## Mo(CH3C(O)CHC(CH2)O)(acac) adsorbed on Mo(111), acac: acetylacetonate
rev-vdW-DF2 results
net Bader charge of the adsorbate: -2.30 e
adsorption-induced work function shift Δφ for a surface area of 1.55 nm² per adsorbate: -0.32 eV
maximum harmonic vibrational wavenumber of the adsorbate: 3024 cm⁻¹

## MoF6 on clean InP(110), molecularly adsorbed at 0.68 per nm²
r²SCAN+rVV10 results
net Bader charge of the adsorbate: -0.67 e
ΔE_vac on adsorption: 0.44 eV

## Rh(EtCp)(cod) adsorbed on Rh(211) precovered with 7.9 O per nm², 1.78 nm² cell, cod: 1,5-cyclooctadiene
rev-vdW-DF2 results
net Bader charge of the adsorbate: 0.52 e
work function change upon adsorption, ΔΦ: -1.46 eV
maximum harmonic vibrational wavenumber of the adsorbate: 3139 cm⁻¹

## AlH3(N(CH3)3) adsorbed on Al/Sc-terminated Al3Sc(111) precovered with 2.5 (MeCp) per nm², lateral cell area: 2.03 nm²
rev-vdW-DF2 results
remark: the surface itself rearranges; the layer rearranges into a higher form than its reference, and a lower one may exist; it may split as it lands; may include a further rebuilding of the surface
net Bader charge of the adsorbate: -0.10 e
work function change upon adsorption, ΔΦ: -0.48 eV
maximum harmonic vibrational wavenumber of the adsorbate: 3058 cm⁻¹

## H2 on RuAl(100) with Al termination and an Cl precoverage of 5.6 per nm², lateral cell area: 1.07 nm²
rev-vdW-DF2 results
remark: the search may have missed a lower arrangement of the layer
net Bader charge of the adsorbate: -0.04 e
work function change upon adsorption, ΔΦ: 0.03 eV
maximum harmonic vibrational wavenumber of the adsorbate: 3927 cm⁻¹

## IrF adsorbed on Si-terminated IrSi(011) (axes b < a < c) carrying 10.2 preadsorbed F per nm², lateral cell area: 1.57 nm²
rev-vdW-DF2 results
remark: the surface itself rearranges; the layer rearranges into a lower form than its reference; the search may have missed a lower arrangement of the layer; may include a further rebuilding of the surface
net Bader charge of the adsorbate: -0.70 e
work function change upon adsorption, ΔΦ: 0.24 eV
maximum harmonic vibrational wavenumber of the adsorbate: 611 cm⁻¹

## ZnEt2 adsorbed on hydroxylated α-Al2O3(1-102), with 4.1 terminal OH and 4.1 bridging OH per nm², coverage 0.82 per nm², intact
r²SCAN+rVV10 results
net Bader charge of the adsorbate: -0.07 e
ΔE_vac on adsorption: 0.14 eV

## Si2Cl6 on fluorinated r-SnO2(110) with terminal and bridging F densities of 4.7 and 4.7 nm⁻², molecularly adsorbed at 0.78 per nm²
r²SCAN+rVV10 results
remark: at best metastable, as a reacted form is lower in r2SCAN+rVV10
net Bader charge of the adsorbate: 0.08 e
ΔE_vac on adsorption: -0.11 eV

## cyclo[CCCHCHCH] adsorbed on Si/Ti-terminated Ti5Si3(0001)
rev-vdW-DF2 results
remark: the program warned about an electronic state
net Bader charge of the adsorbate: -1.78 e
adsorption-induced work function shift Δφ for a surface area of 1.44 nm² per adsorbate: -0.30 eV
maximum harmonic vibrational wavenumber of the adsorbate: 3134 cm⁻¹

## CH2 adsorbed on Ru(0001) precovered with 2.9 PF3 per nm², 1.02 nm² cell
rev-vdW-DF2 results
net Bader charge of the adsorbate: -0.41 e
work function change upon adsorption, ΔΦ: -0.16 eV
maximum harmonic vibrational wavenumber of the adsorbate: 2960 cm⁻¹

## TaHCp2 adsorbed on N-terminated ε-TaN(10-11)
rev-vdW-DF2 results
remark: an adsorbate's ring lies on the surface, and has nearly left its metal; some starts fell apart, so it may be short-lived
net Bader charge of the adsorbate: -0.70 e

## N2H4 adsorbed on the Ir(211) surface with 1.6 preadsorbed acetylacetonate ligands per nm², 1.82 nm² cell, acac: acetylacetonate
rev-vdW-DF2 results
remark: the layer rearranges into a higher form than its reference, and a lower one may exist; the layer has a lower arrangement that the search missed; the search may have missed a lower arrangement of the layer
net Bader charge of the adsorbate: 0.35 e
work function change upon adsorption, ΔΦ: -0.49 eV
maximum harmonic vibrational wavenumber of the adsorbate: 3387 cm⁻¹

## SiH2I2 adsorbed on Co/Si-terminated CoSi(100) precovered with 1.3 iPr-amd per nm², 1.56 nm² cell, iPr-amd: N,N'-diisopropylacetamidinate
rev-vdW-DF2 results
net Bader charge of the adsorbate: -0.24 e
work function change upon adsorption, ΔΦ: 0.41 eV
maximum harmonic vibrational wavenumber of the adsorbate: 2078 cm⁻¹

## SiH3Cl adsorbed on Ru/Si-terminated CsCl-type RuSi(110) precovered with 13.4 O per nm², 0.97 nm² cell
rev-vdW-DF2 results
remark: the surface itself rearranges; the layer rearranges into a lower form than its reference; it may split as it lands; the layer has a lower arrangement that the search missed; may include a further rebuilding of the surface
net Bader charge of the adsorbate: 0.03 e
work function change upon adsorption, ΔΦ: -0.19 eV
maximum harmonic vibrational wavenumber of the adsorbate: 2217 cm⁻¹

## SiMe3Cl adsorbed on fluorinated MgO(111), with 13.1 bridging F per nm², molecularly adsorbed at 1.09 per nm²
r²SCAN+rVV10 results
net Bader charge of the adsorbate: 0.02 e
ΔE_vac on adsorption: -0.33 eV

## CH3 on NbSi2(10-12) with Si termination and an Cl precoverage of 3.9 per nm², lateral cell area: 1.53 nm²
rev-vdW-DF2 results
net Bader charge of the adsorbate: -0.62 e
work function change upon adsorption, ΔΦ: -0.06 eV
maximum harmonic vibrational wavenumber of the adsorbate: 3022 cm⁻¹

## AlCl3 on Al/Ir-terminated IrAl(110) with 2.9 preadsorbed CH2CHCH2 per nm², lateral cell area: 1.02 nm²
rev-vdW-DF2 results
net Bader charge of the adsorbate: -0.07 e
work function change upon adsorption, ΔΦ: 1.08 eV
maximum harmonic vibrational wavenumber of the adsorbate: 447 cm⁻¹

## SiMe3Cl adsorbed on Cu(100), with half a layer of Cl in fourfold hollows (c(2×2)), molecularly adsorbed at 0.99 per nm²
r²SCAN+rVV10 results
net Bader charge of the adsorbate: 0.00 e
adsorption-induced work function change: -0.11 eV

## atomically adsorbed chlorine on F-covered Mo3Si(110) (Si-terminated, initial F coverage 14.8 per nm²), lateral cell area: 1.35 nm²
rev-vdW-DF2 results
remark: the surface itself rearranges; the layer has a lower arrangement that the search missed; may include a further rebuilding of the surface
net Bader charge of the adsorbate: -0.48 e
work function change upon adsorption, ΔΦ: -0.02 eV
maximum harmonic vibrational wavenumber of the adsorbate: 258 cm⁻¹

## Al(CH3)3 on Al/Co-terminated CoAl(110) with 6.6 preadsorbed CH3 per nm², lateral cell area: 0.91 nm²
rev-vdW-DF2 results
net Bader charge of the adsorbate: -0.01 e
work function change upon adsorption, ΔΦ: 0.48 eV
maximum harmonic vibrational wavenumber of the adsorbate: 2989 cm⁻¹

## EtSH adsorbed on fluorinated rutile GeO2(110), with 5.6 terminal F and 5.6 bridging F per nm², molecularly adsorbed at 0.93 per nm²
r²SCAN+rVV10 results
remark: the gap nearly closes, so it's sensitive to the cell and method
net Bader charge of the adsorbate: 0.22 e
ΔE_vac on adsorption: -0.77 eV

## adsorbed CH3 on Si(111):H with every surface Si site bearing one H, molecularly adsorbed at 0.87 per nm²
r²SCAN+rVV10 results
remark: at best metastable, as a reacted form is lower in r2SCAN+rVV10; a bond of the surface opens; some Bader basins are ill defined
net Bader charge of the adsorbate: -0.67 e

## SiH2I2/RhSi(011) (MnP-type, b < a < c setting, Si-terminated) with 15.2 F/nm² preadsorbed, lateral cell area: 1.58 nm²
rev-vdW-DF2 results
remark: the surface itself rearranges; the layer rearranges into a lower form than its reference; an adsorbed state may be short-lived; the layer has a lower arrangement that the search missed; may include a further rebuilding of the surface; the layer is metastable
net Bader charge of the adsorbate: 0.16 e
work function change upon adsorption, ΔΦ: -0.32 eV
maximum harmonic vibrational wavenumber of the adsorbate: 2203 cm⁻¹

## Si3H8 on TaSi2(10-12) with Si termination and an Cl precoverage of 7.9 per nm², lateral cell area: 1.53 nm²
rev-vdW-DF2 results
remark: the surface itself rearranges; the layer rearranges into a lower form than its reference; an adsorbed state may be short-lived; it may split as it lands; may include a further rebuilding of the surface
net Bader charge of the adsorbate: 0.02 e
work function change upon adsorption, ΔΦ: -0.03 eV
maximum harmonic vibrational wavenumber of the adsorbate: 2163 cm⁻¹

## HCOOH adsorbed on fluorinated monoclinic ZrO2(-111), with 18.0 F per nm², coverage 0.75 per nm², intact
r²SCAN+rVV10 results
remark: the surface is metastable, as it has a lower form; a bond of the surface opens
net Bader charge of the adsorbate: 0.08 e
ΔE_vac on adsorption: -0.50 eV

## AlH3(N(CH3)3) adsorbed on Al-terminated γ-TiAl(110) precovered with 8.8 CH3 per nm², lateral cell area: 1.37 nm²
rev-vdW-DF2 results
remark: the surface itself rearranges; the layer rearranges into a lower form than its reference; it may split as it lands; the search may have missed a lower arrangement of the layer; may include a further rebuilding of the surface; the layer is metastable
net Bader charge of the adsorbate: -0.93 e
work function change upon adsorption, ΔΦ: -0.79 eV
maximum harmonic vibrational wavenumber of the adsorbate: 3074 cm⁻¹

## Zr(cyclo[C(CH2)CHCHCHCH])(MeCp) adsorbed on Si-terminated ZrSi2(021) (axes c < a < b)
rev-vdW-DF2 results
net Bader charge of the adsorbate: 0.01 e
adsorption-induced work function shift Δφ for a surface area of 1.53 nm² per adsorbate: -1.24 eV
maximum harmonic vibrational wavenumber of the adsorbate: 3173 cm⁻¹

## NH2 on Al/Ni-terminated NiAl(110) with 6.4 preadsorbed NH per nm², lateral cell area: 0.94 nm²
rev-vdW-DF2 results
net Bader charge of the adsorbate: -0.69 e
work function change upon adsorption, ΔΦ: -0.23 eV
maximum harmonic vibrational wavenumber of the adsorbate: 3424 cm⁻¹